First-principles data

In diffusion along the coincidence interface of Rh(111) with Al-terminated α-Al2O3(0001), 3:1 supercell match, relative rotation 30°, with the strain (-2.2% and -2.2%) applied to Al2O3 by RPBE (remark: the same calculation in r2SCAN missed its lab check; an idealized interface; the cell's two interfaces act on each other across the thin layer) -> Em of the substitutional In–Rh vacancy pair along [-101] 1.65 eV, Em of the substitutional In–Rh vacancy pair along [1-21] 1.65 eV